Simulation summary

[DFT-PBEsol] MoWC (P-3m1) (remark: without LO-TO splitting): highest phonon wavenumber at q = 0 (without LO–TO splitting) = 638 cm-1
[DFT-r2SCAN] GdBaO3 (R-3c) (remark: without LO-TO splitting): highest phonon wavenumber at q = 0 (without LO–TO splitting) = 574 cm-1
[PET-OMat-S (machine-learned potential)] RuMnNbTi (F-43m) (remark: without LO-TO splitting): highest phonon wavenumber at q = 0 (without LO–TO splitting) = 254 cm-1
[CHGNet 0.3.0+D3(BJ) (machine-learned potential)] VRb2F2Cl4 (C2/m) (remark: without LO-TO splitting): highest phonon wavenumber at q = 0 (without LO–TO splitting) = 586 cm-1
[DFT-PBEsol] Zr2HfSc (Pnma) (remark: without LO-TO splitting): highest phonon wavenumber at q = 0 (without LO–TO splitting) = 218 cm-1
[PET-OMat-S (machine-learned potential)] Hf2Ni4ZnGa (P-3m1) (remark: without LO-TO splitting): highest phonon wavenumber at q = 0 (without LO–TO splitting) = 256 cm-1
[DFT-PBEsol] Sn3In8 (C2/m) (remark: without LO-TO splitting): highest phonon wavenumber at q = 0 (without LO–TO splitting) = 105 cm-1
[DFT-PBEsol] YWN3 (C2/m) (remark: without LO-TO splitting): highest phonon wavenumber at q = 0 (without LO–TO splitting) = 922 cm-1